Simulation summary

LDA gives TiFe2Co2Ni7 (P-4m2) a magnetic moment of 0.9 μ_B/atom.

WC predicts that Tl3AsS3 (R3m) (at 1.5 GPa) has a reciprocal of the direction-averaged inverse hole effective mass of 0.317 m0.